Computed values

- thermal ALD of Rh on Rh(111) from RhCl3, then HCHO, doses: 10 Pa for 2 s then 100 Pa for 10 s, with 5 s purges: a mean-field microkinetic model on RPBE//rev-vdW-DF2 (worse than guessing on published processes) (remark: this model missed its lab check; unlimited, CVD-like growth from an endless supply of gas) net Rh deposition per ALD cycle at 200 °C 2.4 atoms/nm², net Rh deposition per ALD cycle at 300 °C 42 atoms/nm², net Rh deposition per ALD cycle at 400 °C 960 atoms/nm²
- zincblende SiGe (space group F-43m), nitrogen substitutional on silicon, an ordered alloy, charge 0, spin 1/2, about Td symmetry, nucleus: Ge with 4 Si at 2.40 Å, 5.71 Å from the atom with the most spin, mean of 12 alike: hybrid DFT (HSE06) (remark: the isotropic part lacks core polarization) germanium-73 hyperfine tensor eigenvalue closest to zero -1.36 MHz, germanium-73 hyperfine tensor eigenvalue with the middle absolute value -1.36 MHz, largest-magnitude principal value of the ⁷³Ge hyperfine tensor -1.40 MHz
- fluorine substituting for oxygen in amorphous indium gallium zinc oxide (In:Ga:Zn = 4:2:3), O position with first-shell In at 2.07, 2.10, 2.17 Å in the undefected host, EF at the CB minimum, (1/2)F2 and (1/2)O2 as energy references: DFT (r2SCAN) (remark: a learned potential made the glass; not checked against measurements; one site in one model; the ion has left its site, so it's more like an interstitial near a neutral vacancy; in a larger cell the conduction band may take its electrons) energy required to form the defect in charge state -1 0.38 eV
- GaAs (space group F-43m), substitutional C on the As site at the (111) extrinsic stacking fault, charge state -1: r2SCAN (VASP) QTAIM charge of C in the site adjacent to the fault plane -1.3 e, minimum C–Ga separation for the site nearest the fault plane 2.050 Å, C off-site displacement (site nearest the fault plane) 0.00 Å, QTAIM charge of C at a site remote from the fault -1.3 e, shortest C–Ga bond length far from the fault 2.051 Å, off-site shift Δr(C) at a site remote from the fault 0.00 Å
- BH2Cl* dissociation to BH2* + Cl* at the (110) surface of molybdenum: harmonic transition-state theory on optB88-vdW//rev-vdW-DF2 (remark: the same calculation in rev-vdW-DF2 missed its lab check on barriers; the saddle has no imaginary mode on a rigid slab) base-10 logarithm of the forward reaction rate constant in s⁻¹ at 200 °C 11.6, base-10 logarithm of the forward reaction rate constant in s⁻¹ at 300 °C 11.9, base-10 logarithm of the forward reaction rate constant in s⁻¹ at 400 °C 12.1, log10 of the reverse rate constant in s⁻¹ at 300 °C, per site at unit coverages 3.1, reactive sticking coefficient at 300 °C (log10) 0.0
- Ga-terminated GaAs(001) capped with HfO2, Hf atom (bonded to 7 O at 2.05 to 2.38 Å and 1 H at 2.43 Å; 2.3 Å into the amorphous HfO2 from the interface) in a stack: HSE06 ΔSCF (remark: atoms' shifts narrowly missed their lab check; one small model of the interface; the frozen core made Hf's shifts 21% too large in test molecules) Hf 4f CLS vs. mean BE inside a-HfO2 -0.13 eV
- an isolated pair of neutral V and Kr atoms, lowest electronic state found, spin-unrestricted: scalar-relativistic r2SCAN spin-squared expectation value ⟨S²⟩ at 1.2 Å 3.76, spin-squared expectation value ⟨S²⟩ at 1.3 Å 3.76, spin-squared expectation value ⟨S²⟩ at 1.4 Å 8.76, spin-squared expectation value ⟨S²⟩ at 1.5 Å 8.76, spin-squared expectation value ⟨S²⟩ at 1.6 Å 8.76, spin-squared expectation value ⟨S²⟩ at 1.8 Å 8.76
- SiClOH(ads) → OH(ads) + SiCl(ads) on Si-terminated t-WSi2(112): harmonic transition-state theory on rev-vdW-DF2 (remark: this method missed its lab check on barriers; a lower minimum than the products' lies just after the saddle) log10 of the reverse rate constant in s⁻¹ at 300 °C, per site at unit coverages 7.4